| compound | system | method | remark | result |
|---|---|---|---|---|
| gaseous PMe2(SiMe3) | name: dimethyl(trimethylsilyl)phosphine | G0W0@ωB97X-D3(BJ)//ωB97X-D3(BJ) | not checked against measurements | binding energy of occupied level 12 (counted from the highest, with levels of like energy grouped) 22.1 eV; binding energy of occupied level 13 (counted from the highest, with levels of like energy grouped) 22.8 eV; binding energy of occupied level 14 (counted from the highest, with levels of like energy grouped) 23.5 eV |
| gaseous SiCl2(C2H4) | name: dichloro(ethylene)silicon | G0W0@ωB97X-D3(BJ)//ωB97X-D3(BJ) | not checked against measurements | binding energy of occupied level 12 (counted from the highest, with levels of like energy grouped) 20.1 eV; binding energy of occupied level 13 (counted from the highest, with levels of like energy grouped) 24.5 eV; binding energy of occupied level 14 (counted from the highest, with levels of like energy grouped) 25.4 eV; binding energy of occupied level 15 (counted from the highest, with levels of like energy grouped) 26.2 eV |
| gaseous CHF2OCH3 | name: difluoromethyl methyl ether | G0W0@ωB97X-D3(BJ)//ωB97X-D3(BJ) | not checked against measurements | binding energy of occupied level 12 (counted from the highest, with levels of like energy grouped) 22.2 eV; binding energy of occupied level 13 (counted from the highest, with levels of like energy grouped) 24.8 eV; binding energy of occupied level 14 (counted from the highest, with levels of like energy grouped) 33.3 eV; binding energy of occupied level 15 (counted from the highest, with levels of like energy grouped) 37.6 eV; binding energy of occupied level 16 (counted from the highest, with levels of like energy grouped) 39.6 eV |